We ran r2SCAN+rVV10 shifted to the HSE06 gap on TlAsO3 in P-31c and found that its refractive index extrapolated to infinite wavelength is 2.09, its optical dielectric constant is 4.35, its index of refraction at 589 nm is 2.17, its birefringence Δn at long wavelengths is 0.014, its birefringence Δn at 589 nm is 0.017 and its Abbe number is 18.
When Pd8Bi4Se in Pmm2 is calculated with DFT-r2SCAN, the average QTAIM charge of Pd is -0.23 e, the average QTAIM charge of Bi is 0.53 e and the average QTAIM charge of Se is -0.33 e.
We ran r2SCAN+rVV10 on RbK2TlBr4 in P2/m and found that its b-axis electron effective mass is 0.43 m_e, its electron effective mass at 5° from the normal to the ab plane is 0.61 m_e and its electron effective mass in a direction tilted 5 degrees from the a axis is 1.4 m_e.
When K2CeSi6O15 in C2/c is calculated with r2SCAN with spin–orbit coupling, the spin-splitting energy ΔE (VB) is 0.00 meV, the valence-band spin-splitting coefficient α is 0.00 eV Å, the spin-orbit-induced spin splitting in the conduction band is 0.00 meV and the conduction-band spin-splitting coefficient α is 0.00 eV Å.
We ran r2SCAN+rVV10 on Ca2Ge2Bi in P4/mbm and found that its average QTAIM charge of Ca is 1.38 e, its average QTAIM charge of Ge is -1.13 e and its average QTAIM charge of Bi is -0.49 e.
We ran DFT-r2SCAN on lithium phosphinate (LiH2PO2) in C2/m and found that its band gap Eg neglecting spin-orbit coupling (r2SCAN) is 5.74 eV.
We ran DFT-r2SCAN on LiCu2Se2 in P-3m1 and found that its ε″ (interband, 0.5 eV) is 30, its ε″ (interband, 0.75 eV) is 15, its ε″ (interband, 1 eV) is 9.0, its ε″ (interband, 1.25 eV) is 4.2, its ε″ (interband, 1.5 eV) is 2.2 and its ε″ (interband, 2 eV) is 1.2.
We ran DFT-r2SCAN on Ca8PdAu2 in C2/m and found that its volume-normalised absorption cross-section of a small spherical particle in water over 400–700 nm is 63 μm²/μm³ and its volume-normalised absorption cross-section of a small spherical particle in water over 700–1350 nm is 6.1 μm²/μm³.
We ran DFT-r2SCAN on V5Ga4 in I4/mmm and found that its principal EFG component Vzz at the Ga site is -4.00 ×10²¹ V/m², its ηQ(Ga) is 0.64, its Ga quadrupolar coupling constant CQ (absolute value) is 16.5 MHz and its position of the highest-frequency peak in the gallium NQR spectrum is 8.80 MHz.
We ran r2SCAN+rVV10 on CsYTeSe in R3m and found that its conduction-band density-of-states effective mass is 1.4 m_e, its NC (300 K) is 4.3e+19 per cm³, its energy offset of the second conduction band from the first is 1.46 eV, its effective mass of a hole (m*h) is 0.76 m_e, its hole density-of-states effective mass is 2.8 m_e and its effective density of states in the valence band at room temperature is 1.2e+20 per cm³.
When Cr2FeGaN in P4/mmm is calculated with DFT-r2SCAN, the elastic shear modulus is 70.2 GPa, the Young's modulus (Y) is 179 GPa, the Poisson ratio is 0.27, the crystallographic density Dx is 6.70 g/cm³, the bulk modulus (K) is 130 GPa and the universal anisotropy index A^U is 0.49.
When Hg2PdF4 in Immm is calculated with r2SCAN+rVV10, the number of electrons in occupied 5d states per Hg atom is 9.9, the mean energy of the filled mercury 5d states measured from the valence band edge is -5.10 eV, the number of electrons in occupied 4d states per Pd atom is 8.4, the mean energy of the filled palladium 4d states measured from the valence band edge is -1.52 eV, the number of electrons in occupied 2p states per F atom is 5.6 and the mean energy of the filled fluorine 2p states measured from the valence band edge is -4.39 eV.